With PBEsol, we obtain for IrCo₄Pt (No. 5) a density of states within about 0.4 eV of the Fermi level of 1.291 states/eV per atom, a spin polarisation near the Fermi level of -32.35 % and a largest spin moment on one atom of 1.731 μB.
With r²SCAN, we obtain for Fe₆MnCo₂ (No. 148) a density of states within about 0.4 eV of the Fermi level of 0.595 states/eV per atom, a spin polarisation near the Fermi level of -51.73 %, a shear modulus (Hill average) of 83.75 GPa, a Young's modulus (Hill average) of 214.3 GPa, a highest zone-centre vibration of the computed cell of 297.8 cm⁻¹ and a largest spin moment on one atom of 3.405 μB.